First-principles data

At the RPBE ΔSCF on r²SCAN+rVV10 geometries level, a C atom (bonded to 2 H, C and Ru, and to Ru of the surface) of intact adsorbed (2,4-dimethylpentadienyl)(ethylcyclopentadienyl)ruthenium on (2×2)-O/Ru(0001) (0.25 ML, hcp hollow) (coverage 0.99 per nm²) (remark: its lab check passed, but had no case like this) shows a core-level C 1s binding energy (from the Fermi level, calibrated to one measured line) of 284.10 eV.
At the HSE06 on r²SCAN+rVV10 geometries level, a substrate-free ZrO2 film 6 cation layers thick, cut parallel to the (001) plane of the tetragonal P42/nmc crystal (indexed on a 3.6 × 3.6 × 5.2 Å cell, with 1 × (O replaced by NH) on each face per 26 Å² cell) (remark: not checked against measurements; sensitive to the arrangement of H; the k-mesh can miss a band edge) shows an ionisation energy (mean of both faces) of 6.29 eV, an electron affinity (mean of both faces) of 2.37 eV and a calculated band gap (counting any surface states) of 3.92 eV.
At the LAK on r²SCAN geometries level, a Ga atom (bonded to 4 O; 2.32 Å from the defect) at interstitial H (charge +1; as a hydroxyl; nearest metals Ga at 2.2 Å, Ga at 2.3 Å, Ga at 2.6 Å, Ga at 2.9 Å and Ga at 2.9 Å) in am-Ga2O3 (remark: such values missed their lab check; a learned potential made the glass; includes a lasting rearrangement of the glass) shows a quadrupole coupling C_Q of ⁷¹Ga of -21.7 MHz.
According to scalar-relativistic ωB97M-V, the isolated neutral Mg–Ca diatomic system (lowest electronic state found, spin-unrestricted) (remark: unlike r2SCAN's) has a net number of unpaired spins (0.125 Å apart) of 0.00, a net number of unpaired spins (0.15 Å apart) of 0.00, a net number of unpaired spins (0.8 Å apart) of 2, a net number of unpaired spins (0.9 Å apart) of 2, a net number of unpaired spins (1 Å apart) of 2 and a net number of unpaired spins (2.2 Å apart) of 2.
According to B2GP-PLYP-D3(BJ)//ωB97X-D3(BJ), the electron-induced ion-pair dissociation of gaseous Mo(CO)3(NH3) into NH3⁺ and Mo(CO)3⁻ (remark: not checked against measurements) has a thermochemical threshold energy at 0 K of 10.09 eV.
According to HSE06, Tc on Si's site in 4H-SiC (space group P63mc) (in its lowest form at each charge) (remark: not checked against measurements) has a change in formation energy at a hydrostatic volume change of -1.5% (charge +1, Fermi level at the valence band top) of 113 meV, a change in formation energy at a hydrostatic volume change of +1.5% (charge +1, Fermi level at the valence band top) of -109 meV, a change in formation energy at -2% biaxial strain in the (001) plane (charge +1, Fermi level at the valence band top) of 385 meV, a change in formation energy at +2% biaxial strain in the (001) plane (charge +1, Fermi level at the valence band top) of -221 meV, a change in formation energy at -1% strain under uniaxial stress along [100] in the most favourable orientation (charge +1, Fermi level at the valence band top) of 127 meV and a change in formation energy at +1% strain under uniaxial stress along [100] in the most favourable orientation (charge +1, Fermi level at the valence band top) of -28 meV.
At the rev-vdW-DF2 level, Ti_6 cluster on the clean GaN(10-10) surface (lowest form found, unreacted with the surface) (remark: the same calculation in r2SCAN+rVV10 missed its lab check; a larger cell may hold a lower, longer shape; rests on an intact structure that is metastable against reacting with the surface) shows a binding energy per atom against isolated adatoms (positive if bound) of -0.05 eV, an energy to detach one atom as an isolated adatom of 0.08 eV, an energy per atom relative to the bulk metal of 0.58 eV, a binding energy per atom against free atoms (positive if bound) of 4.80 eV and an energy to split into adsorbed clusters of 3 and 3 atoms of -0.69 eV.
According to r²SCAN+rVV10, a freestanding (011)-oriented HfO2 thin film 6 cation layers thick, cut from the ferroelectric orthorhombic Pca2_1 phase (polar axis c, 1×2 cell, with 1 × (O²⁻ added on the positive face and O²⁻ taken off on the negative face) per 74 Å² cell) (remark: not checked against measurements) has a mean bond length of O bound to 2 cations (at the polarization's negative face) of 2.01 Å, a mean Bader charge of O bound to 2 cations (at the polarization's negative face) of -1.27 e, a mean bond length of O bound to 3 cations (at the polarization's negative face) of 2.11 Å and a mean Bader charge of O bound to 3 cations (at the polarization's negative face) of -1.31 e.
According to HSE06 on r²SCAN geometries, an O atom (bonded to 3 Ga; 3.93 Å from the defect) at an O vacancy (charge +2; the missing O was bonded to 1 Ga and 2 Zn; nearest metals Zn at 2.2 Å, Ga at 2.3 Å, Zn at 2.5 Å, Zn at 3.1 Å and Ga at 3.7 Å) in amorphous InGaZnO4 of low density (5.53 g/cm³) (remark: such values missed their lab check; a learned potential made the glass) has a quadrupole coupling C_Q of ¹⁷O of 4.77 MHz.
According to CCSD(T)//ωB97X-D3(BJ), the dissociation of NiHI into NiH and I in the gas phase (remark: not checked against measurements) has a bond dissociation energy at 0 K of 2.14 eV.
At the RPBE//rev-vdW-DF2 level, the reaction 2 TaI5(g) + 11 Al(CH3)3(g) → Ta2Al(s) + 10 Al(CH3)2I(g) + 13 CH3(g) (remark: this method missed its lab check, putting depositions too far uphill) shows an electronic reaction energy of 16.71 eV, a reaction free energy with each gas at 1 bar (200 °C) of 8.72 eV, a reaction free energy with each gas at 1 bar (300 °C) of 7.27 eV and a reaction free energy with each gas at 1 bar (400 °C) of 5.85 eV.
At the r2SCAN level, a Zn atom (bonded to 4 O; 3.35 Å from the defect) at an O vacancy (charge +2; the missing O was bonded to 1 In and 2 Ga; nearest metals Ga at 2.2 Å, In at 2.6 Å, Ga at 3.0 Å, Zn at 3.4 Å and In at 3.5 Å) in amorphous In-Ga-Zn oxide (In:Ga:Zn = 1:3:2) (remark: not checked against measurements; a learned potential made the glass; includes a lasting rearrangement of the glass; without the cell's charged background, about 0.2 eV higher per unit of positive charge; with the core hole its sign may differ) shows an initial-state Zn 1s binding-energy shift (relative to its element's mean in the defect-free film) of 0.63 eV and an initial-state Zn 1s binding-energy shift (relative to the same atom without the defect) of 0.12 eV.
At the detailed balance with unit sticking on optB88-vdW//rev-vdW-DF2 level, SiH3OC(CH3)(CHC(CH3)(O)) on the Si-termination of NiSi2(111) (remark: the same calculation in rev-vdW-DF2 missed its lab check on binding energies; a lower, chelated state may have been missed) shows a log10 of the desorption rate constant in s⁻¹ (200 °C) of -1.0, a log10 of the desorption rate constant in s⁻¹ (300 °C) of 2.5 and a log10 of the desorption rate constant in s⁻¹ (400 °C) of 4.9.
According to rev-vdW-DF2, the reaction Mo(N(CH3)2)2* → Mo(CH3NCH2)(N(CH3)2)* + H* on Si-terminated tetragonal MoSi2(112) (remark: this method puts whole depositions too far uphill) has a reaction energy (each species adsorbed separately) of 0.10 eV.
At the RPBE-D3//r²SCAN+rVV10 level, GaMe3 adsorbed on bare InP(110) (coverage 0.68 per nm², reacted: split into GaC2H6 (on P) and CH3 (on In), 1 Ga-C bond opened) (remark: the same calculation in r2SCAN+rVV10 missed its lab check; other products may be lower) shows a reactive adsorption energy from the gas (negative if exothermic) of -1.09 eV.
At the LAK level, YB4 (yttrium tetraboride) (space group P4/mbm) (r2SCAN structure) shows a mean Fermi velocity of 7.14 ×10⁵ m/s.
At the B2GP-PLYP-D3(BJ)//ωB97X-D3(BJ) level, the gas-phase ion-pair formation e⁻ + CF3CF=CHF → CF3CCHF⁺ (rearranged) + F⁻ + e⁻ (parent molecule: (Z)-1,2,3,3,3-pentafluoropropene) (remark: not checked against measurements) shows a thermochemical threshold energy at 0 K of 9.50 eV.
At the r²SCAN+rVV10 level, TaF5 adsorbed on the amorphous SiO2 surface carrying 4.1 OH per square nanometre (coverage 0.69 per nm², intact) (remark: one small patch, and a learned potential made the glass; the surface is metastable, as it has a lower form) shows a deformation energy of the surface of 0.35 eV, a deformation energy of the adsorbate of 0.51 eV, an interaction energy of the deformed adsorbate and surface of -2.28 eV, a nonlocal dispersion term of the adsorption energy of -0.20 eV, a zero-point energy change on adsorption of 0.02 eV and a highest harmonic wavenumber of the adsorbate of 753 cm-1.
According to rev-vdW-DF2, the loss of one H atom from adsorbed CH3NH to the Co/Si-terminated CoSi2(110) surface, leaving CH3N* and H* (remark: this method missed its lab check) has an activation barrier from the adsorbed reactant of 1.08 eV.
According to r²SCAN-D4//PBE0-D3(BJ), the gas-phase reaction Ti(C5Me5)(OMe)3 + HF → Ti(C5Me5)F(OMe)2 + MeOH (remark: not checked against measurements; the reactants first form a complex; the barrier from the reactants' complex may be much higher) has an activation enthalpy at 298 K (one step, from separated reactants) of -38.8 kJ/mol.
At the a collision-limit estimate on r²SCAN-D4//PBE0-D3(BJ) level, the gas-phase reaction ZrF4(NH3) → ZrF4 + NH3 (remark: not checked against measurements) shows a log10 of an upper bound on the high-pressure rate constant in s⁻¹ (200 °C) of 6.6, a log10 of an upper bound on the high-pressure rate constant in s⁻¹ (300 °C) of 8.3 and a log10 of an upper bound on the high-pressure rate constant in s⁻¹ (400 °C) of 9.5.
At the LDA level, indium- and lanthanum-codoped wurtzite AlN, with 4.17% and 4.17% of cation sites occupied, respectively (stress-free, one quasi-random Al44In2La2N48 cell) (remark: the same calculation in r2SCAN+rVV10 missed its lab check) shows an electromechanical coupling kt² of 7.4 %.
According to HISS, a Si dangling bond (backed by three Si, a centre of the Pb family) near the interface of Si4O5N2 on Si(001) (0.9 Å into the Si from interface 1, total charge +1, reaction: among the atoms of Si-H + H in a bond of the channel, a step that breaks Si-H and Si-H and forms Si-Si and H-H) (remark: one path at one site in one model; a more direct path may be much lower; the H2 is bound to the site; the end differs between HSE06 and r2SCAN; the same calculation in HSE06 missed its lab check) has a reverse barrier of 0.26 eV.
According to HSE06 + Boltzmann transport with a constant mean free path, PtLaSi2 (space group Cmcm) (r2SCAN structure, axes c < a < b) (remark: the same calculation in r2SCAN missed its lab check; so anisotropic that a polycrystal's value can lie far from the mean) has an apparent carrier density from the size of the mean Hall coefficient at 295 K of 1.90 ×10²² cm⁻³ and a Hall mobility at 295 K per nm of mean free path of 1.90 cm²/(V s).